{"compound": "3C-silicon carbide", "system": "substitutional cadmium on the silicon site, charge -2, no free-carrier scattering, 1e20 defects/cm³, 300 K, relaxation-time approximation", "method": "r2SCAN + T-matrix and Boltzmann transport", "remark": "this method missed its lab check on dopants that give free carriers; the defect's scattering is probably a little low; may not be converged in the phonon mesh", "phonon frequency at 50% thermal conductivity accumulation [THz]": 2.6, "phonon MFP Λ at κ_cum/κ_L = 50% [nm]": 690}